Calculated properties

When a neutral chlorine-site vacancy (V_Cl) in cesium silver iron chloride double perovskite (supercell size: 40 atoms) is calculated with DFT-HSE06 (remark: not the ground state), the total magnetization of the cell is 19 Bohr magnetons.

We ran DFT-HSE06 on Li6AsPS2Se6 (space group Cm) and found that its avg. distance from P to its 4 NNs is 2.167 Å and its avg. distance from As to its 4 NNs is 2.283 Å.

We ran DFT-PBEsol on palladium-site gold (Au_Pd) in CsCl-type PdIn (1 out of 16) and found that its electronic density of states near the Fermi level (within about 0.4 eV) is 0.339 states/eV per atom.

When an YCu₂Si₂(100) slab (space group #139) (7.9 Å thick) is calculated with DFT (LDA), the vacuum work function is 4.37 eV.